DFT (PBE) gives NaCuH₂Se₂ (Pccm, no. 49) an electron effective mass of 0.24 m_e.
DFT (PBE) gives Al₂O₃ (alumina) (Pnnm, no. 58) (at 8 GPa) an electron effective mass of 0.40 m_e.
DFT (PBEsol) gives InAlPAs (R3m) (-1.5% biaxial strain in the (0001) plane, other dimensions held) an electron effective mass of 0.32 m_e.
r2SCAN meta-GGA gives CaAl₂SnO₆ (R32, no. 155) (at 10 GPa) an electron effective mass of 0.37 m_e.
DFT-LDA gives KMgSb (P4/nmm, no. 129) (biaxial ε_∥ = -4.5%, (001) plane) an electron effective mass of 0.14 m_e.
MS2 predicts that a 2D sheet of Sc₂SeTe₂ has an electron effective mass of 0.52 m_e.
DFT (PBE) gives β-sodium bisulfate an electron effective mass of 0.56 m_e.
TPSS gives KCuTiN2 (P-4m2) (remark: doubtful) an electron effective mass of 0.89 m_e.